* RuB2, slab cut parallel to the (100) plane, ~10 Å thick: r2SCAN+rVV10 computed energy band gap 0.00 eV
* Sn2AgNi3Sb (space group Cm), (010) face, 8.2 Å slab: DFT-LDA computed energy band gap 0.00 eV
* TaB2 (space group I41/amd): BEEF-vdW (remark: doubtful: it includes the strain energy of another functional's geometry) ΔE_f -0.63 eV/atom; vs measured: TaB2 (P6/mmm): formation enthalpy = -209.3 kJ/mol, or -0.7231 eV/atom (298 K)
* Nb2Ru, (001) film, about 10 Å thick, with Ta for the outermost Nb: DFT (PBEsol) near-Fermi-level density of states (DOS, window half-width ≈ 0.2 eV) 1.392 states/eV per atom
* Ba3Sr3BiSb2Cl3 (space group Cm): r2SCAN meta-GGA mean bond length at the Sb site for 6-fold coordination 3.323 Å, mean bond length at the Bi site for 6-fold coordination 3.372 Å
* V3S4 (space group P63/m), vanadium-site W, 1 in every 12 substituted: HSE06 hybrid DFT near-Fermi-level density of states (DOS, window half-width ≈ 0.4 eV) 0.189 states/eV per atom
* InAl4As3Sb2 (space group C2), (100) surface, 18.8 Å film: MVS EA 4.43 eV
* InBiSe2 (space group R3m), (11-20) surface, 6.3 Å film: HSEsol ionization potential 4.86 eV
* BaCaZn (space group P4/mmm), (110) surface, 8.2 Å film: SOGGA (remark: doubtful) near-Fermi-level density of states (DOS, window half-width ≈ 0.2 eV) 1.103 states/eV per atom
* CdFrCl3 (space group P63/mmc), Cl-site S, 1 in every 18 substituted: HSE06 hybrid DFT (remark: doubtful: it includes the strain energy of another functional's geometry) substitution energy E_sub 2.77 eV
* Si11Ge (space group C2): r2SCAN meta-GGA Debye temperature derived from elastic moduli 606.9 K
* AuCaSr2 (space group Pnma), (010) face, 10.3 Å slab: r2SCAN meta-GGA near-Fermi-level density of states (DOS, window half-width ≈ 0.2 eV) 0.874 states/eV per atom
* ZrHf3O2 (space group C2/m): DFT (PBEsol) ΔE_f -1.84 eV/atom
* Sn7NbIr4 (space group Amm2), pair arrangement: intermediate: optB88-vdW near-Fermi-level density of states (DOS, window half-width ≈ 0.4 eV) 0.401 states/eV per atom
* Sn2CoFeCu (space group Pmma): DFT (PBEsol) ΔE_f -0.06 eV/atom
* Ru2WV3 (space group Cmmm), (010) face, 6.4 Å slab: HSE06 hybrid DFT (remark: doubtful: it includes the strain energy of another functional's geometry) surface energy γ 3.39 J/m2
* In4Se3S, sheet: r2SCAN meta-GGA (remark: doubtful) ionization potential 6.26 eV
* Y6PAs5 (space group C2/m), neutral As vacancy (site 1 of 3), 36-atom cell, from the pure elements: DFT (PBEsol) defect formation enthalpy ΔH_f 3.26 eV
* KRbI2O6 (space group Pm), neutral H interstitial, 30-atom supercell: SCAN+rVV10 total magnetization of the cell 1 μB, maximum spin magnetic moment on a single atom 0.368 μB
* Ca3SnSe4 (space group P4/mmm), (110) surface, 8.8 Å film: SCAN+rVV10 EA 3.06 eV
* PdTi5 (space group P4/mmm), (110) face, 4.1 Å slab: HSE12s (remark: doubtful: it includes the strain energy of another functional's geometry) surface energy γ 1.81 J/m2
* Zn2Ca2PbSrS6 (space group Amm2): B3PW91 (remark: doubtful: it includes the strain energy of another functional's geometry) ΔE_mix vs. Cmcm PbCaZnS3 and Cmcm SrCaZnS3 -0.623 meV per atom
* Sn3ZrSe8 (space group P2/m): rVV10 near-Fermi-level density of states (DOS, window half-width ≈ 0.4 eV) 0.349 states/eV per atom
* Au2Pd (space group R-3m), (10-11) face, 3.7 Å slab: PET-OMat-S (machine-learned potential) surface energy γ 1.14 J/m2
* half-Heusler PtTiGe (space group F-43m), Ti-site Rh, 1 in every 8 substituted: AM05 (remark: doubtful: it includes the strain energy of another functional's geometry) substitution energy E_sub 3.81 eV
* ZnY6GeN8 (space group P-42m): DD-PBE0 computed widest gap in the density of states around E_F 1.498 eV, computed energy separation between the highest filled and lowest empty states 1.498 eV
* YAlSn2 (space group P4/mmm), neutral Y-on-Sn antisite, 32-atom cell: AM05 near-Fermi-level density of states (DOS, window half-width ≈ 0.4 eV) 0.504 states/eV per atom
* PdRbCsH4 (space group I-4m2): DFT (PBEsol) relative permittivity ε_r (electronic contribution, averaged over directions) 2.925, direction-averaged n(0) 1.710, refractive index difference n_e − n_o -0.034
* AlInSc4N6 (space group P3m1), N-site O (site 1 of 6), 1 in every 24 substituted: r2SCAN+rVV10 substitution energy E_sub -2.80 eV
* Y6BiSe5 (space group C2/m), (010) surface, 12.3 Å film: HISS near-Fermi-level density of states (DOS, window half-width ≈ 0.2 eV) 0.347 states/eV per atom
* Pt2FeW (space group P4/mmm), (110) face, 3.8 Å slab: DFT (PBEsol) net spin moment 0.85 μB per atom
* CrLiRb2Br6 (space group P-3m1): PET-OMat-S+D3(BJ) (machine-learned potential) elastic modulus C44 1.02 GPa, Poisson's ratio ν_H in the Hill approximation 0.350